TS of the ligand exchange Hf(CH3O)4(g) + AlH3(g) → HfH(CH3O)3(g) + AlH2(CH3O)(g), singlet path, step 2 of 2 / ωB97X-D3(BJ) / Al-O internuclear distance for the bond formed in going from reactants to products 1.71 Å / Mayer bond order for the aluminum–oxygen bond established in the course of the reaction 1.08
reactant complex of the gas-phase ligand exchange Al(CH3CH(CH3)O)(CH3)2 + BH3 → AlH(CH3)2 + BH2OCH(CH3)2, singlet / ωB97X-D3(BJ) / Al-O bond length (bond that breaks during the reaction) 1.69 Å / MBO(Al–O) for the bond broken during the reaction 1.21 / B-H bond length (bond that breaks during the reaction) 1.29 Å / MBO(B–H) for the bond broken during the reaction 0.53 / Al-H internuclear distance for the bond formed in going from reactants to products 1.73 Å / Mayer bond order for the aluminum–hydrogen bond established in the course of the reaction 0.43
gaseous Al(O2CH)3, name: tris(formato)aluminium / ωB97X-D3(BJ) / aluminum–oxygen distance (centre to ligand) 1.931 Å / O-Al-O bond angle (min.) 68 degrees / max. bond angle O-Al-O 161 degrees
the reactant complex of the gas-phase ligand exchange Ir(acac)(cod) + AlH3 → IrH(cod) + AlH2(acac), singlet; acac: acetylacetonate, cod: 1,5-cyclooctadiene / ωB97X-D3(BJ) / Al-O internuclear distance for the bond formed in going from reactants to products 3.16 Å / Mayer bond order for the aluminum–oxygen bond established in the course of the reaction 0.00
the second intermediate in the aqueous cleavage of the Al-O bond of Al(OH)2(H2O)-OAl(OH)2(H2O) (a cluster model of Al2O3) by HO2⁻ (keeping its O-O bond), 3 further explicit waters, etchant at 1 mol/L, a path on which the metal first binds the new group; at this point: with the bond whole and a new group other than water on the metal / B3LYP-D4/C-PCM / Al(central)–O(leaving) bond length 1.738 Å
product complex of the gas-phase reaction Al(CH3CH(CH3)O)(CH3)2 + Si(OH)(OSiH3)3 → Al(CH3)2(OH) + Si(OSiH3)3(OCH(CH3)2), singlet; second reactant: a molecular model of a lone silanol; surface modeled: silica / ωB97X-D3(BJ) / Al-O bond length (bond that breaks during the reaction) 1.95 Å / MBO(Al–O) for the bond broken during the reaction 0.46 / Si-O bond length (bond that breaks during the reaction) 2.83 Å / MBO(Si–O) for the bond broken during the reaction 0.00 / Al-O internuclear distance for the bond formed in going from reactants to products 1.77 Å / Mayer bond order for the aluminum–oxygen bond established in the course of the reaction 0.88
intermediate of the gas-phase ligand exchange Ir(acac)(cod) + AlH3 → IrH(cod) + AlH2(acac), singlet, with both the old and the new bonds; acac: acetylacetonate, cod: 1,5-cyclooctadiene / ωB97X-D3(BJ) / Al-O internuclear distance for the bond formed in going from reactants to products 1.76 Å / Mayer bond order for the aluminum–oxygen bond established in the course of the reaction 0.88
the gas-phase reaction Al(CH3CH(CH3)O)(CH3)2 + cyclo[OSiH2OSiH2OSiH2OSiH2] → Al(OSiH2OSiH2OSiH2OSiH2OCH(CH3)2)(CH3)2, second reactant: a molecular model of a siloxane ring of four Si; surface modeled: silica / ωB97X-D3(BJ) (remark: the new group bends back onto the metal, which a surface may not allow; the bond is only partly broken in the product) / r(Al···O) in the product (cleaved bond) 1.95 Å / Mayer bond order of the broken Al-O bond in the product 0.45 / product Al-O bond length (bond formed by the reaction) 1.77 Å / Mayer's bond order for the new aluminum-oxygen bond in the reaction product 0.83 / product Si-O bond length (bond formed by the reaction) 1.70 Å / Mayer's bond order for the new silicon-oxygen bond in the reaction product 0.90
the second transition state in the aqueous cleavage of the Al-O bond of Al(OH)2(H2O)-OAl(OH)2(H2O) (a cluster model of Al2O3) by HCl, 3 further explicit waters, etchant at 1 mol/L, its parts already together, a path on which the metal first binds the new group; at this point: Al-O breaks / B3LYP-D4/C-PCM / Al(central)–O(leaving) bond length 2.819 Å / magnitude of the imaginary wavenumber 84 cm-1
second transition state in the aqueous cleavage of the Al-O bond of [Al(OH)3-OSi(OH)3]⁻ (a cluster model of a silicate of Al) by HF2⁻, 3 further explicit waters, etchant at 1 mol/L, a path on which the metal first binds the new group; at this point: Al-F forms / B3LYP-D4/C-PCM (remark: continuum solvation is poor at so high a charge) / Al(central)–O(leaving) bond length 1.760 Å / magnitude of the imaginary wavenumber 114 cm-1 / bond-forming Al–F distance 2.539 Å / entering group–reaction centre–leaving group angle 85 degrees
gaseous Al(O)Me, name: methyloxoaluminium / ωB97X-D3(BJ) / aluminum–oxygen distance 1.595 Å / aluminum–carbon distance 1.933 Å / bond angle ∠(C–Al–O) 180 degrees
gaseous AlH2(CH3CH(CH3)O) / PBE0-D3(BJ) / distance from the Al center to the coordinated O atom 1.687 Å / distance from the Al center to the coordinated H atom 1.584 Å / partial charge on the central Al from intrinsic atomic orbitals 0.96 e / net Bader charge on the Al center 2.31 e
gas-phase ligand exchange Pt(acac)2 + AlH(CH3)2 → PtH(acac) + Al(acac)(CH3)2, acac: acetylacetonate / ωB97X-D3(BJ) / d(Al–O) of the new bond in the second product 1.85 Å / second-product Mayer bond order for the newly created Al–O bond 1.34 / Hirshfeld atomic charge of Al in the second reaction product 0.50 e
reactant complex of the gas-phase reaction Al(CH3CH(CH3)O)(CH3)2 + Si(OCH3)(OSiH3)3 → Al(CH3O)(CH3)2 + Si(OSiH3)3(OCH(CH3)2), singlet; second reactant: a molecular model of a methoxy group; surface modeled: silica / ωB97X-D3(BJ) / Al-O bond length (bond that breaks during the reaction) 1.76 Å / MBO(Al–O) for the bond broken during the reaction 0.84 / Si-O bond length (bond that breaks during the reaction) 1.68 Å / MBO(Si–O) for the bond broken during the reaction 0.95 / Al-O internuclear distance for the bond formed in going from reactants to products 1.95 Å / Mayer bond order for the aluminum–oxygen bond established in the course of the reaction 0.45
the reactant complex of the gas-phase ligand exchange Ir(acac)(CO)2 + Al(C2H5)3 → Ir(C2H5)(CO)2 + Al(C2H5)2(acac), singlet; acac: acetylacetonate / ωB97X-D3(BJ) / Al-O internuclear distance for the bond formed in going from reactants to products 2.02 Å / Mayer bond order for the aluminum–oxygen bond established in the course of the reaction 0.36
the gas-phase reaction Al(CH3CH(CH3)O)(CH3)2 + Si(OH)2(OSiH3)2 → Al(OSi(OH)(OSiH3)2)(CH3)2 + CH3CH(CH3)OH, second reactant: a molecular model of a geminal silanol; surface modeled: silica / ωB97X-D3(BJ) (remark: the new group bends back onto the metal, which a surface may not allow) / length of the newly formed Al–O bond in the first product 1.73 Å / first-product Mayer bond order for the newly created Al–O bond 1.01 / Hirshfeld partial charge on the Al atom of the first product 0.56 e
third transition state in the aqueous cleavage of the Al-O bond of Al(OH)F(H2O)-OAl(OH)2(H2O) (a cluster model of Al2O3) by H2O2 (keeping its O-O bond), 3 further explicit waters, etchant at 1 mol/L, a path on which the metal first binds the new group; at this point: Al-O breaks / B3LYP-D4/C-PCM / Al(central)–O(leaving) bond length 2.965 Å / magnitude of the imaginary wavenumber 58 cm-1